First-principles data

Task: estimate the r2SCAN+U result for VCrNiO6 (Cm, no. 8).
Answer: magnetization M 0.00 μB per atom

Q: What does r2SCANh give for AgAl3S5 (P1)?
A: The calculated VBM–CBM gap is 3.89 eV.

Task: estimate the r2SCAN result for YTlK2O4 (P2/m, no. 10).
Answer: crystallographic density D_x 5.67 g/cm3 and energy relative to competing phases 21 meV per atom

Q: What does r2SCAN give for Ir2AsPS2 (P2_1, no. 4)?
A: The ΔH_f is -0.78 eV/atom.

Task: estimate the DD-r2SCANH with spin-orbit coupling result for CdCs2Br2Cl2 (I4/mmm, no. 139).
Answer: offset of the lowest direct gap above the band gap computed with DD-r²SCANH 0.17 eV

Q: What does r2SCAN+rVV10 give for CuAgCs2O4 (Amm2, no. 38)?
A: The ΔH_f is -0.97 eV/atom.

Q: What does r2SCAN give for BeMoN2 (Pnnm)?
A: The ΔH_f is -0.90 eV/atom.

Q: What does diffusion Monte Carlo on cohesion (with LDA's fixed nodes) give for MgBe2As2 (P-3m1)?
A: The DMC atomization energy per atom is 3.23 eV/atom.

Task: estimate the r2SCAN result for InBa2O3Cl (P4/nmm, no. 129).
Answer: crystallographic density D_x 5.80 g/cm3 and cohesive energy (E_coh) 4.91 eV/atom

Q: What does r2SCAN+rVV10 give for CoCuBi2O6 (R3, no. 146)?
A: The calculated VBM–CBM gap is 0.00 eV.

Task: estimate the r2SCAN+D4 result for Pt3V2 (Pmm2, no. 25).
Answer: volume per atom 14.4 Å³ per atom

Q: What does r2SCAN+U give for OsCrNi2O6 (R3, no. 146)?
A: The crystallographic density D_x is 7.51 g/cm3 and the energy relative to competing phases is 38 meV per atom.